{"formula": "clean m-HfO2(-111)", "case": "N atom (bonded to N and C, and to Hf of the surface) of intact adsorbed benzotriazole, surface coverage 0.76 nm⁻²", "xc": "HSE06 ΔSCF on r2SCAN+rVV10 geometries", "remark": "not checked against measurements; at best metastable, as a reacted form is lower; less sure, as electrons probably drifted into a level that the hole pulls down", "core-level N 1s binding-energy shift (relative to N bonded to N and C in gaseous benzotriazole) [eV]": 0.95}